Compound, Symmetry, Case, Method, Remark, Result
Au8Cu4Bi, C2/m, "Ni substituting for Au (14-fold site), 1 in 16", PBEsol, -, substitution energy E_sub 0.5 eV
AsB₂P, No. 115, -, PBEsol, -, atomic volume 13 Å3/atom
GaMgPt₅, No. 123, "Al(Ga) defect, 1-in-4 replacement", r2SCAN, -, D(E) averaged from about 0.4 eV below to about 0.4 eV above EF 0.695 states/eV per atom
S₈Sn₃Zr, No. 164, "Br(S) defect (site 4 of 4), 1-in-24 replacement", TASK, "doubtful: the moment doesn't fit the electron count, so bands are partly filled on this k-mesh", calculated largest spacing between adjacent energy levels near the Fermi level 1.386 eV; calculated E_gap (HOMO-LUMO) 0.000 eV
BrSbSr₂(101), No. 141, 5.8 Å thin film, HSE06, -, calculated minimum direct band gap 1.937 eV
ZrTi4, I4/m, "(100) surface, 13.1 Å film", HSEsol, -, D(E) averaged from about 0.2 eV below to about 0.2 eV above EF 0.866 states/eV per atom
SrRh4Si3, P4/mmm, "neutral Si interstitial, 32-atom cell", r2SCAN, -, largest displacement of a host atom 0.133 Å
GaIn₂Mg, No. 119, -, r2SCAN, -, formation energy 0.0 eV per atom
CrRu₂(100), No. 12, 18.5 Å thin film, MACE-MPA-0 (machine-learned potential), -, E_surf 2.9 J/m2
MoS₄Te₂W₂, -, "neutral Mo(Te) defect (next to 1 Mo and 2 W) in a sheet, supercell size: 27 atoms", SCAN, -, calculated largest spacing between adjacent energy levels near the Fermi level 0.686 eV; calculated E_gap (HOMO-LUMO) 0.686 eV
Ta3V3Nb, R-3, -, r2SCAN, -, D(E) averaged from about 0.4 eV below to about 0.4 eV above EF 1.492 states/eV per atom; energy relative to the composition-weighted average of Ta₆Nb and V₆Nb in their R3̄ forms 17.57 meV atom⁻¹
Fe₆Ge₂P(101̄0), No. 189, 10.9 Å thin film, r2SCAN, -, D(E) averaged from about 0.2 eV below to about 0.2 eV above EF 0.517 states/eV per atom; spin polarization near the Fermi level -31.03 %; largest on-site spin moment 2.877 μ_B
MoS₈VW₂, No. 44, "P(S) defect (site 3 of 4), 1-in-16 replacement", HSE06+D3(BJ), "doubtful: the cells may differ in a second way, such as a distortion that only some of them made, so their differences needn't come from the stated change", D(E) averaged from about 0.4 eV below to about 0.4 eV above EF 0.222 states/eV per atom
Ga₄IrNi₃Y₂, No. 21, "Co(Ni) defect (4-fold site), 1-in-9 replacement", MACE-MPA-0 (machine-learned potential), -, substitution energy E_sub 0.3 eV
digallium tetraiodide(100), No. 5, 16.5 Å thin film, PBEsol, -, ionization potential (IP) 6.3 eV
BaIn₂PdPt(100), No. 129, 9.5 Å thin film, HSE06, doubtful: it includes the strain energy of another functional's geometry, E_surf 0.7 J/m2
SrRh2As2, P21/c, "(001) surface, 12.6 Å film", PBEsol, -, E_surf 1.0 J/m2
Cd4Zn3S5Te2, R3m, "neutral Te-on-Cd antisite (site 2 of 4), 42-atom cell, from the pure elements", PBEsol, -, E_f 2.8 eV
molybdenum monophosphide(110), No. 109, 5.6 Å thin film, r2SCAN, -, average nearest-neighbor distance 2.369 Å; slab thickness between the outermost nuclei 4.625 Å; separation of the closest pair of atoms 2.278 Å
Pd3Pb2Te2, Pmmn, -, HSE06, -, D(E) averaged from about 0.4 eV below to about 0.4 eV above EF 0.245 states/eV per atom
ordered PtS₁.₅Se₀.₅, -, "Cl(S) defect (site 3 of 3) in a sheet, 1-in-18 replacement", PET-OMat-S (machine-learned potential), -, substitution energy E_sub 0.1 eV
Mg₂Pd₆ScY₃, No. 107, -, r2SCAN, -, shear sound speed (polycrystalline) 2.173 km/s; elastic Debye temperature θD 272.2 K
MoNb₃Si₂Ti₂, No. 5, -, r2SCAN, -, average distance between Nb and its 14 nearest neighbours 2.916 Å; average distance between Ti and its 14 nearest neighbours 2.919 Å
As₂Ba₂Pt(010), No. 12, 6.4 Å thin film, vdW-DF3-opt1, -, D(E) averaged from about 0.2 eV below to about 0.2 eV above EF 0.448 states/eV per atom
AsSb₃Te₃, No. 12, "neutral V(Sb) defect (site 2 of 3), supercell size: 42 atoms", rVV10, -, D(E) averaged from about 0.4 eV below to about 0.4 eV above EF 0.395 states/eV per atom
Co₅Cu₂, No. 12, -, v2-sregTM, -, calculated VBM–CBM gap 0.0 eV
WSTe, R3m, "sheet, 4 layers", rVV10, doubtful: the gap is so narrow that the bands may be inverted, hole effective mass mh* harmonically averaged over directions 0.446 m0
ordered Mg₀.₂₅Cd₀.₅Hg₀.₂₅Te, -, "(112̄0)-oriented film, ~9 Å thick, outermost Te replaced by Se", HSEsol, -, conduction band minimum below the vacuum level 4.2 eV
Rh₅Sn(010), No. 65, 17.4 Å thin film, N12, -, D(E) averaged from about 0.2 eV below to about 0.2 eV above EF 1.302 states/eV per atom
S₄ScTa, No. 10, "Bi(S) defect (next to 2 Sc and 1 Ta), 1-in-16 replacement", MS0, -, calculated largest spacing between adjacent energy levels near the Fermi level 0.375 eV; calculated E_gap (HOMO-LUMO) 0.000 eV
BiSb₃SeTe₅, -, 2D sheet, PBEsol, doubtful, ionization potential (IP) 5.0 eV
AgAu₄(110), No. 12, 3.4 Å thin film, r2SCAN, doubtful, D(E) averaged from about 0.2 eV below to about 0.2 eV above EF 0.366 states/eV per atom